Simulation summary

LiLa2WO6 in P21/c | r²SCAN+U | modulus of the lanthanum nuclear quadrupole coupling e²Qq/h: 56.2 MHz | highest La NQR frequency: 11.8 MHz | zz component of the W electric-field-gradient tensor in its principal axis system: -26.9 ×10²¹ V/m² | (V_xx − V_yy)/V_zz at the W site: 0.10
Mg2Zn2Ga3 in C2/m | DFT-r2SCAN | modulus of the zinc nuclear quadrupole coupling e²Qq/h: 6.68 MHz | highest Zn NQR frequency: 1.83 MHz
trigonal Tc2MnRbO8 in P-3 | DFT-r2SCAN | modulus of the manganese nuclear quadrupole coupling e²Qq/h: 2.56 MHz | highest Mn NQR frequency: 0.768 MHz | zz component of the Tc electric-field-gradient tensor in its principal axis system: 3.60 ×10²¹ V/m² | (V_xx − V_yy)/V_zz at the Tc site: 0.00 | modulus of the technetium nuclear quadrupole coupling e²Qq/h: 11.2 MHz | highest Tc NQR frequency: 1.87 MHz
SrMnO2Br in Cmcm | r²SCAN+U | modulus of the manganese nuclear quadrupole coupling e²Qq/h: 85.0 MHz | highest Mn NQR frequency: 25.4 MHz | zz component of the O electric-field-gradient tensor in its principal axis system: -3.42 ×10²¹ V/m² | (V_xx − V_yy)/V_zz at the O site: 0.39 | modulus of the oxygen nuclear quadrupole coupling e²Qq/h: 2.12 MHz | highest O NQR frequency: 0.618 MHz
orthorhombic Rh2CoCa2 in Immm | DFT-r2SCAN | modulus of the cobalt nuclear quadrupole coupling e²Qq/h: 50.7 MHz | highest Co NQR frequency: 10.6 MHz | zz component of the Rh electric-field-gradient tensor in its principal axis system: -7.01 ×10²¹ V/m² | (V_xx − V_yy)/V_zz at the Rh site: 0.67
monoclinic SnK2I2Cl2 in C2/m | r²SCAN+rVV10 | modulus of the chlorine nuclear quadrupole coupling e²Qq/h: 11.8 MHz | highest Cl NQR frequency: 5.93 MHz
orthorhombic TiZnCs2S4 in Fddd | r²SCAN+rVV10 | modulus of the zinc nuclear quadrupole coupling e²Qq/h: 7.82 MHz | highest Zn NQR frequency: 2.34 MHz | zz component of the Ti electric-field-gradient tensor in its principal axis system: 0.52 ×10²¹ V/m² | (V_xx − V_yy)/V_zz at the Ti site: 0.20 | modulus of the titanium nuclear quadrupole coupling e²Qq/h: 3.13 MHz | highest Ti NQR frequency: 0.667 MHz
orthorhombic CuLa2CsTeSe3 in Cmcm | r²SCAN+rVV10 | modulus of the lanthanum nuclear quadrupole coupling e²Qq/h: 11.7 MHz | highest La NQR frequency: 2.37 MHz | zz component of the Cu electric-field-gradient tensor in its principal axis system: -1.69 ×10²¹ V/m² | (V_xx − V_yy)/V_zz at the Cu site: 0.32 | modulus of the copper nuclear quadrupole coupling e²Qq/h: 9.00 MHz | highest Cu NQR frequency: 4.58 MHz
orthorhombic Rh2CoRb2S4 in Fmmm | DFT-r2SCAN | modulus of the sulfur nuclear quadrupole coupling e²Qq/h: 7.43 MHz | highest S NQR frequency: 3.73 MHz
rhombohedral CsZn2BO3Cl2 in R32 | DFT-r2SCAN | modulus of the chlorine nuclear quadrupole coupling e²Qq/h: 19.5 MHz | highest Cl NQR frequency: 9.76 MHz
SrAu2Al in Pnma | DFT-r2SCAN | modulus of the aluminum nuclear quadrupole coupling e²Qq/h: 4.84 MHz | highest Al NQR frequency: 1.43 MHz
monoclinic In2Au7CaSi2 in C2/m | DFT-r2SCAN | modulus of the indium nuclear quadrupole coupling e²Qq/h: 329 MHz | highest In NQR frequency: 54.7 MHz | zz component of the Si electric-field-gradient tensor in its principal axis system: 2.21 ×10²¹ V/m² | (V_xx − V_yy)/V_zz at the Si site: 0.56
orthorhombic AlIr2LaB in Cmcm | DFT-r2SCAN | modulus of the aluminum nuclear quadrupole coupling e²Qq/h: 7.94 MHz | highest Al NQR frequency: 2.37 MHz | zz component of the B electric-field-gradient tensor in its principal axis system: -2.27 ×10²¹ V/m² | (V_xx − V_yy)/V_zz at the B site: 0.06 | modulus of the boron nuclear quadrupole coupling e²Qq/h: 2.23 MHz | highest B NQR frequency: 1.12 MHz
rhombohedral HfScAs2 in R-3m | DFT-r2SCAN | modulus of the hafnium nuclear quadrupole coupling e²Qq/h: 233 MHz | highest Hf NQR frequency: 49.9 MHz | zz component of the As electric-field-gradient tensor in its principal axis system: -0.25 ×10²¹ V/m² | (V_xx − V_yy)/V_zz at the As site: 0.00 | modulus of the arsenic nuclear quadrupole coupling e²Qq/h: 1.85 MHz | highest As NQR frequency: 0.927 MHz
hexagonal Cr3Ti2Si in P63/mmc | DFT-r2SCAN | modulus of the chromium nuclear quadrupole coupling e²Qq/h: 10.0 MHz | highest Cr NQR frequency: 5.77 MHz | zz component of the Si electric-field-gradient tensor in its principal axis system: -2.92 ×10²¹ V/m² | (V_xx − V_yy)/V_zz at the Si site: 0.00
monoclinic Hf2CrBa3O9 in C2/m | r²SCAN+U | modulus of the hafnium nuclear quadrupole coupling e²Qq/h: 388 MHz | highest Hf NQR frequency: 82.4 MHz